Calculations on orthorhombic CsO₆W₂ [Cmmm] with r²SCAN yield a density ρ of 7.23 g/cm³, a formation energy with respect to competing phases of 57 meV/atom, a cohesive energy of 6.06 eV per atom and a N(E_F) of 0.13 per eV per atom. With r²SCAN+U, we obtain for monoclinic GeMo₇O₄₈Si₁₆ [P2] a density ρ of 3.82 g/cm³ and a formation energy with respect to competing phases of 81 meV/atom. Calculations on monoclinic AlKTe₂ [C2/c] with r²SCAN+rVV10 yield a density ρ of 3.80 g/cm³, a formation energy with respect to competing phases of 10 meV/atom and a cohesive energy of 3.36 eV per atom. Calculations on rhombohedral ordered Mg₀.₅Hg₀.₅Se₀.₅S₀.₅ [R3m] with r²SCAN+rVV10 yield a density ρ of 5.44 g/cm³, a formation energy with respect to competing phases of 99 meV/atom and a cohesive energy of 2.96 eV per atom. With r²SCAN, we obtain for Cu7GaAl6O14 [C2/m] a density ρ of 5.32 g/cm³, a formation energy with respect to competing phases of 3 meV/atom and a cohesive energy of 5.44 eV per atom. Calculations on monoclinic Be₆CsP₁₅Si₉ [Cm] with r²SCAN+rVV10 yield a density ρ of 2.67 g/cm³, a formation energy with respect to competing phases of 13 meV/atom and a cohesive energy of 4.32 eV per atom. Calculations on rhombohedral ordered MgSe₀.₅S₀.₅ [R-3m] with r²SCAN+rVV10 yield a density ρ of 3.53 g/cm³, a formation energy with respect to competing phases of 13 meV/atom and a cohesive energy of 3.92 eV per atom. With r²SCAN, we obtain for monoclinic O₇Rb₄V₂ [C2/m] a density ρ of 3.69 g/cm³, a formation energy with respect to competing phases of -13 meV/atom and a cohesive energy of 4.94 eV per atom. Calculations on trigonal CuSb [P-3m1] with r²SCAN yield a density ρ of 6.99 g/cm³, a formation energy with respect to competing phases of 241 meV/atom, a cohesive energy of 2.98 eV per atom and a N(E_F) of 0.46 per eV per atom. With r²SCAN, we obtain for orthorhombic AsB₂P [Pna2₁] a density ρ of 4.19 g/cm³ and a cohesive energy of 4.92 eV per atom. With r²SCAN, we obtain for Ho3Ni6Ge2 [Im-3m] a density ρ of 9.83 g/cm³, a formation energy with respect to competing phases of 25 meV/atom and a N(E_F) of 0.29 per eV per atom. Calculations on cubic AlNi₂Zn [Fm-3m] with r²SCAN yield a density ρ of 7.47 g/cm³, a formation energy with respect to competing phases of 7 meV/atom, a cohesive energy of 4.05 eV per atom and a N(E_F) of 0.50 per eV per atom. With r²SCAN, we obtain for orthorhombic BaSi [Cmcm] a density ρ of 4.35 g/cm³, a formation energy with respect to competing phases of -30 meV/atom, a cohesive energy of 3.88 eV per atom and a N(E_F) of 0.24 per eV per atom. In the lab, it shows a density of 4.433 g/cm³ (X-ray). With r²SCANh, we obtain for Ca15Sc(AsO3)(SeO3)15 [P1] a density ρ of 3.98 g/cm³ and a formation energy with respect to competing phases of 19 meV/atom. Calculations on tetragonal MgN₄Zr₃ [I4/mmm] with r²SCAN yield a density ρ of 6.29 g/cm³, a formation energy with respect to competing phases of -14 meV/atom, a cohesive energy of 6.55 eV per atom and a N(E_F) of 0.19 per eV per atom. Calculations on trigonal Bi₂Ir₃Pt₂Sb₄ [P-3m1] with r²SCAN+D4 yield a density ρ of 13.07 g/cm³, a formation energy with respect to competing phases of 54 meV/atom and a N(E_F) of 0.39 per eV per atom.